Computed values

[DFT-PBEsol] orthorhombic NiGe (Pnma), (100) surface, 8.0 Å film: work function φ = 4.70 eV